Simulation summary

Formula	Symmetry	Case	Method	Remark	Substitution energy [eV]
La2Cu2P3 (lanthanum copper phosphide)	No. 2	substitutional C on the P site (8-fold site), 1 in every 12 substituted	LDA	doubtful: it includes the strain energy of another functional's geometry	3.52
C38-type AlMnGe	-	substitutional Ga on the Al site, 1 in every 8 substituted	rSCAN	doubtful: it includes the strain energy of another functional's geometry	0.33
Ga3InTeSe3	No. 156	substitutional Sb on the Se site (site 2 of 3), 1 in every 12 substituted	r2SCAN+rVV10	doubtful: it includes the strain energy of another functional's geometry	1.66
Sc4As3Te	No. 65	substitutional Zr on the Sc site (next to 5 As and 1 Te), 1 in every 16 substituted	HSE06	doubtful: it includes the strain energy of another functional's geometry	0.81